Calculated properties

Task: estimate the DD-RSH-CAM result for a Si dopant on a Mg site in tetragonal ordered Mg0.5Zn0.5Se (P-4m2) (ordered phase of the alloy).
Answer: distance from the Si atom to its nearest neighbour, Se (charge +2) 2.29 Å, displacement of the Si atom from the lattice site (charge +2) 0.01 Å, distance from the Si atom to its nearest neighbour, Se (charge 0) 2.39 Å and displacement of the Si atom from the lattice site (charge 0) 1.55 Å

Task: estimate the DD-RSH-CAM result for interstitial Si in orthorhombic Sb2Se3 (Pnma).
Answer: distance from the Si atom to its nearest neighbour, Se (charge +4) 2.23 Å, distance from the Si atom to its nearest neighbour, Se (charge +2) 2.26 Å and distance from the Si atom to its nearest neighbour, Se (charge 0) 2.31 Å

Task: estimate the r²SCAN result for Si on Mg's site in MgZn7Se8 (F-43m) (an ordered alloy) (remark: this charge state isn't settled).
Answer: distance from the Si atom to its nearest neighbour, Se (charge +2) 2.32 Å, displacement of the Si atom from the lattice site (charge +2) 0.01 Å, distance from the Si atom to its nearest neighbour, Se (charge +1) 2.42 Å, displacement of the Si atom from the lattice site (charge +1) 0.13 Å, distance from the Si atom to its nearest neighbour, Se (charge 0) 2.43 Å and displacement of the Si atom from the lattice site (charge 0) 1.56 Å